{"formula": "rhombohedral In4NSb3", "sg": "#160", "xc": "GGA-PBEsol", "lowest optical phonon frequency at Γ (imaginary shown as negative) [cm-1]": 24.08}
{"formula": "rhombohedral CaSc2ZrO6", "sg": "#146", "case": "at 5 GPa", "xc": "r²SCAN", "lowest optical phonon frequency at Γ (imaginary shown as negative) [cm-1]": 184.8, "mean clamped-ion dielectric constant": 4.190, "n∞ (orientational average)": 2.047, "linear birefringence (e-ray index minus o-ray index)": -0.071}
{"formula": "hexagonal W3MoC4", "sg": "#187", "xc": "GGA-PBEsol", "lowest optical phonon frequency at Γ (imaginary shown as negative) [cm-1]": 122.5, "phonon-induced electrical resistivity parallel to the basal plane at 300 K [μΩ·cm]": 9.635, "phonon-limited resistivity along the c axis at 300 K [μΩ·cm]": 12.55, "total EPC strength λ": 0.157, "electronic mean free path at T = 300 K [nm]": 24.02}
{"formula": "VNb3", "sg": "P4/mmm", "xc": "GGA-PBEsol", "lowest optical phonon frequency at Γ (imaginary shown as negative) [cm-1]": 147.1, "phonon-induced electrical resistivity parallel to the basal plane at 300 K [μΩ·cm]": 26.64, "phonon-limited resistivity along the c axis at 300 K [μΩ·cm]": 25.95, "total EPC strength λ": 1.579, "electronic mean free path at T = 300 K [nm]": 1.812}
{"formula": "tetragonal Sr4PbTe5", "sg": "#87", "xc": "MACE-MPA-0 (machine-learned potential)", "lowest optical phonon frequency at Γ (imaginary shown as negative) [cm-1]": 34.19}
{"formula": "TiPdCuGa", "sg": "F-43m", "xc": "GGA-PBEsol", "lowest optical phonon frequency at Γ (imaginary shown as negative) [cm-1]": 119.0}
{"formula": "hexagonal KInO2", "sg": "#194", "xc": "SevenNet-0 (machine-learned potential)", "lowest optical phonon frequency at Γ (imaginary shown as negative) [cm-1]": 45.42}
{"formula": "cubic ScNi4Cu", "sg": "#216", "case": "at 6 GPa", "xc": "HSE", "lowest optical phonon frequency at Γ (imaginary shown as negative) [cm-1]": 122.5}
{"formula": "hexagonal AuAl", "sg": "#187", "xc": "HSE12s", "lowest optical phonon frequency at Γ (imaginary shown as negative) [cm-1]": 186.1}
{"formula": "zinc-blende ZnO", "case": "-2.4% uniaxial strain along [110], other dimensions held", "xc": "GGA-PBEsol", "lowest optical phonon frequency at Γ (imaginary shown as negative) [cm-1]": 398.1}
{"formula": "PbSe2", "sg": "Pa-3", "case": "+2.4% biaxial strain in the (111) plane, other dimensions held", "xc": "r²SCAN", "lowest optical phonon frequency at Γ (imaginary shown as negative) [cm-1]": 13.40}
{"formula": "wurtzite ZnTe", "sg": "#186", "case": "-1.2% biaxial strain in the (10-10) plane", "xc": "GGA-PBEsol", "lowest optical phonon frequency at Γ (imaginary shown as negative) [cm-1]": 37.33, "mean clamped-ion dielectric constant": 8.735, "n∞ (orientational average)": 2.956, "lab value": "unstrained ZnTe (zincblende, F-43m): electronic permittivity = 7.3, refractive index = 3.06 (single crystal, at 589 nm, 298 K)"}